Calculated properties

RPBE on r2SCAN geometries gives one impact of a neutral 25 eV Ar atom on Si(100)-(2×1), with one Br on each dimer atom (incident along the normal, aimed at a point 0.1 Å from the middle of the widest gap between the top atoms, on a line that passes 1.90 Å from Si 1.2 Å below the top and 0.15 Å from Si 2.5 Å below the top, slab at 0 K) (remark: not checked against measurements; the slab is thin for this impact; not converged with the k-mesh; one trajectory, not a mean) a ΔE_lasting = E(relaxed slab with Ar) + E(whatever left it, at rest) − E(untouched slab) − E(free Ar) of 11.07 eV.